First-principles data

Task: estimate the r²SCAN result for NbIr$_{4}$Al$_{3}$ (P4/mmm).
Answer: mean Bader charge on niobium atoms 1.31 e, mean Bader charge on iridium atoms -2.04 e and mean Bader charge on aluminum atoms 2.29 e

Task: estimate the r2SCAN+rVV10 result for tetragonal TlSe.
Answer: mean Bader charge on thallium atoms 0.65 e and mean Bader charge on selenium atoms -0.65 e

Task: estimate the r²SCAN result for VCrMn$_{2}$ (Fm-3m).
Answer: mean Bader charge on vanadium atoms 0.57 e, mean Bader charge on chromium atoms 0.11 e and mean Bader charge on manganese atoms -0.34 e

Task: estimate the r²SCAN result for Ba$_{2}$CaGa$_{2}$ (R-3m).
Answer: mean Bader charge on barium atoms 0.99 e, mean Bader charge on calcium atoms 1.08 e and mean Bader charge on gallium atoms -1.52 e

Task: estimate the r²SCAN result for AlOF (Pnma).
Answer: mean Bader charge on aluminum atoms 2.60 e, mean Bader charge on oxygen atoms -1.69 e and mean Bader charge on fluorine atoms -0.91 e

Q: What does r²SCAN give for Er$_{8}$CoGa$_{3}$ (P6$_{3}$mc)?
A: The mean Bader charge on erbium atoms is 1.16 e, the mean Bader charge on cobalt atoms is -2.70 e and the mean Bader charge on gallium atoms is -2.19 e.

Task: estimate the r2SCAN+rVV10 result for Rb$_{3}$NpPu$_{3}$S$_{8}$ (R-3m).
Answer: mean Bader charge on rubidium atoms 0.81 e, mean Bader charge on neptunium atoms 2.02 e, mean Bader charge on plutonium atoms 1.83 e and mean Bader charge on sulfur atoms -1.25 e

Q: What does r²SCAN give for MgPtGa$_{5}$ (P4/mmm)?
A: The mean Bader charge on magnesium atoms is 1.63 e, the mean Bader charge on platinum atoms is -1.40 e and the mean Bader charge on gallium atoms is -0.05 e.

Task: estimate the r²SCAN result for ZrV4B2 (Cmmm).
Answer: mean Bader charge on zirconium atoms 1.63 e, mean Bader charge on vanadium atoms 0.30 e and mean Bader charge on boron atoms -1.42 e

Q: What does r²SCAN give for Y$_{2}$Ni$_{15}$Ga$_{2}$ (R-3m)?
A: The mean Bader charge on yttrium atoms is 1.75 e, the mean Bader charge on nickel atoms is -0.27 e and the mean Bader charge on gallium atoms is 0.28 e.

Q: What does r2SCAN+rVV10 give for Cs$_{2}$GaSb$_{2}$ (Pnma)?
A: The mean Bader charge on cesium atoms is 0.73 e, the mean Bader charge on gallium atoms is 0.12 e and the mean Bader charge on antimony atoms is -0.79 e.

Task: estimate the r2SCAN+rVV10 result for LaYNBr$_{3}$ (C2/m).
Answer: mean Bader charge on lanthanum atoms 1.95 e, mean Bader charge on yttrium atoms 2.00 e, mean Bader charge on nitrogen atoms -1.79 e and mean Bader charge on bromine atoms -0.72 e

Task: estimate the r2SCAN+rVV10 result for Cd$_{4}$BeTe$_{5}$ (I-4).
Answer: mean Bader charge on cadmium atoms 0.60 e, mean Bader charge on beryllium atoms 1.55 e and mean Bader charge on tellurium atoms -0.79 e

Q: What does r2SCAN+rVV10 give for C$_{16}$H$_{10}$ClNO$_{2}$ (P-1)?
A: The mean Bader charge on carbon atoms is 0.17 e, the mean Bader charge on hydrogen atoms is 0.12 e, the mean Bader charge on oxygen atoms is -1.20 e, the mean Bader charge on nitrogen atoms is -1.36 e and the mean Bader charge on chlorine atoms is -0.24 e.

Q: What does r²SCAN give for Na3OsN2 (P21/c)?
A: The mean Bader charge on sodium atoms is 0.83 e, the mean Bader charge on osmium atoms is 0.32 e and the mean Bader charge on nitrogen atoms is -1.41 e.

Task: estimate the r²SCAN result for ZrCoGe2 (P4/nmm).
Answer: mean Bader charge on zirconium atoms 1.58 e, mean Bader charge on cobalt atoms -0.29 e and mean Bader charge on germanium atoms -0.65 e